Computed values

r2SCAN+rVV10 predicts that NbTe2 (space group R3m) has a resistivity times mean free path along worst axis of 205 ×10⁻¹⁶ Ω m² and a spin polarisation of current of -29 %.

r2SCAN+rVV10 predicts that Sr6P3F (space group Cmc21) has a resistivity times mean free path along worst axis of 114 ×10⁻¹⁶ Ω m² and a spin polarisation of current of 49 %.

DFT-r2SCAN gives TiV2Ir (space group Ama2) a resistivity times mean free path along worst axis of 16.3 ×10⁻¹⁶ Ω m².

DFT-r2SCAN predicts that BaPtAg (space group P-6m2) has a resistivity times mean free path along worst axis of 67.1 ×10⁻¹⁶ Ω m².

DFT-r2SCAN gives Sr2CaSn8 (space group C2/m) a resistivity times mean free path along worst axis of 40.5 ×10⁻¹⁶ Ω m².

DFT-r2SCAN predicts that Ni5Rh4 (space group I4/mmm) has a resistivity times mean free path along worst axis of 10.1 ×10⁻¹⁶ Ω m² and a spin polarisation of current of 53 %.

DFT-r2SCAN gives TaNb2Ga2 (space group P4/mbm) a resistivity times mean free path along worst axis of 28.7 ×10⁻¹⁶ Ω m².

r2SCAN+rVV10 gives Ca6RuSb2 (space group P-62m) a resistivity times mean free path along worst axis of 195 ×10⁻¹⁶ Ω m².

DFT-r2SCAN gives Ti<sub>5</sub>Fe<sub>4</sub>Pd (space group P4/mmm) a resistivity times mean free path along worst axis of 127 ×10⁻¹⁶ Ω m².

DFT-r2SCAN gives NiIrCuGa (space group Pmmm) a resistivity times mean free path along worst axis of 9.57 ×10⁻¹⁶ Ω m².

DFT-r2SCAN predicts that Sr<sub>2</sub>Ir<sub>3</sub>AgSn<sub>4</sub> (space group P-4m2) has a resistivity times mean free path along worst axis of 34.5 ×10⁻¹⁶ Ω m².

DFT-r2SCAN predicts that SrCaCuGe<sub>3</sub> (space group Fmmm) has a resistivity times mean free path along worst axis of 115 ×10⁻¹⁶ Ω m².